Computed values

Crystal, Symmetry, System, Method, Result
In2AlGaSe6, P1, under 4 GPa, r2SCAN, lowest zone-center optical phonon frequency (negative if imaginary) 47.02 cm⁻¹; one-third of the trace of the high-frequency dielectric tensor 7.034; orientationally averaged refractive index in the long-wavelength limit 2.652
GeSbTe3, R3m, -1.6% axial strain in the [1-100] direction, r2SCAN+rVV10, lowest zone-center optical phonon frequency (negative if imaginary) 40.46 cm⁻¹